DFT results

Measurements on unstrained AlCu (body-centred orthorhombic) find a Young's modulus of 138 GPa.
Task: estimate the r²SCAN result for AlCu in Pm-3m (at the lattice parameters of NiAl).
Answer: density of states within about 0.2 eV of the Fermi level 0.254 states/eV per atom, mean Fermi velocity 8.973 10⁵ m/s, shear modulus (Hill average) 34.58 GPa, Young's modulus (Hill average) 98.12 GPa, elastic constant C12 199.8 GPa and elastic constant C44 105.8 GPa

Q: What does PET-OMat-S (machine-learned potential) give for Nb3TiB4 in Pmm2 (remark: without LO-TO splitting)?
A: The highest zone-center phonon frequency is 645 cm-1.

Task: estimate the HSE result for Au2ScCaGe2 in P-3m1.
Answer: calculated band gap 0.00 eV

Q: What does r²SCAN give for NiV2ZrSi2 in R-3m?
A: The formation energy is -0.13 eV/atom.

Task: estimate the rev-vdW-DF2 result for WMo2Se6 in P-6m2 (-1.5% biaxial strain in the (0001) plane) (remark: doubtful).
Answer: hole mass (harmonic mean over directions) 1.401 m_e

Q: What does r²SCAN give for CuZr2Hf in P4/mmm?
A: The formation energy is -0.09 eV/atom.

Task: estimate the PBEsol+DMFT result for Mn2FeAs in F-43m (+1% uniaxial strain along [111]).
Answer: largest lasting moment of a d shell in the paramagnet 2.799 μB and largest instantaneous moment of a d shell 3.098 μB

Task: estimate the SCAN result for Sc4SiGeS2 in P2/m.
Answer: calculated band gap 0.00 eV

Q: What does PBEsol+U give for V2La in P6/mmm (remark: not the ground state; doubtful)?
A: The volume is 19.8 Å³/atom.

Q: What does Stillinger-Weber (force field) give for Cd5ZnS2Te4 in Cm (remark: without LO-TO splitting)?
A: The highest zone-center phonon frequency is 396 cm-1.

Q: What does GGA-PBEsol give for NbCuO3 in P2_1/c (under biaxial strain of +1.6% in the (100) plane, other dimensions fixed)?
A: The median energy of the optical transitions is 3.091 eV, the energy relative to the unstrained cell is 6.204 meV/atom and the mean in-plane stress, positive in tension is 5.903 GPa.

Q: What does vdW-DF3-opt2 give for AsS2 in Pa-3?
A: The formation energy is 0.07 eV/atom.

Task: estimate the PBEsol+DMFT result for CoNbSe2 in P-4m2 (under biaxial strain of +3.6% in the (001) plane, other dimensions fixed).
Answer: calculated band gap 0.00 eV

Task: estimate the revTPSS result for CBr4 (carbon tetrabromide) in C2/c (8 GPa).
Answer: mean electron effective mass 1.31 m_e

Task: estimate the r²SCAN result for Mn4Ga2GeC in P-3m1.
Answer: volume 13.2 Å³/atom

Q: What does HSE06+D3 give for C7H5AtO2 in P2_1?
A: The density is 2.976 g/cm³, the mean distance to the nearest neighbour is 1.205 Å, the lattice constant a is 4.294 Å, the lattice constant b is 5.869 Å, the lattice constant c is 14.69 Å and the β of the conventional cell is 93.05 °.